Computed values

Formula  Case  Functional  Remark  ⁶⁷Zn quadrupole coupling constant (C_Q) [MHz]
amorphous Ga-Zn-O with Ga:Zn = 2:1  Zn atom (bonded to 4 O; 3.63 Å from the defect) at an O vacancy with one H 3.5 Å away (charge -1; as H on metal; the missing O was bonded to 2 Ga and 1 Zn; the metals nearest to the vacant site are Ga at 1.3 Å, Ga at 1.8 Å, Zn at 2.1 Å, Ga at 3.2 Å and Ga at 3.5 Å)  HSE06 on r2SCAN geometries  such values missed their lab check; a learned potential made the glass; metals trap two of the electrons; the sign means little, as η is near 1  -21.6